- scandium gallium nitride Sc₆Ga₂N in Fm3̄m: r2SCAN meta-GGA theoretical density 4.16 g/cm³, energy above the convex hull of competing phases 67 meV/atom, cohesive energy Ec 4.68 eV atom⁻¹, total density of states (TDOS) at EF 0.88 per eV per atom
- Tl₂Li₂GeTe₄ in C222: r²SCAN+rVV10 theoretical density 5.85 g/cm³, energy above the convex hull of competing phases 64 meV/atom, cohesive energy Ec 2.94 eV atom⁻¹